Calculated properties

compound & case & method & remark & ⁹¹Zr nuclear quadrupole coupling constant (NQCC) [MHz] \\
\hline
monoclinic zirconium(IV) oxide & W at the Zr position, charge 0, spin 1, about C1 symmetry, nucleus: Zr with 7 O at 2.05 to 2.28 Å, 3.44 Å from the atom with the most spin & DD-PBE0 on HSE06 geometries & not checked against measurements & -21.3 \\